Simulation summary

## ordered Cd$_{0.75}$Zn$_{0.25}$Se$_{0.75}$Te$_{0.25}$ (Cm)
HSE results
calculated smallest direct gap: 1.328 eV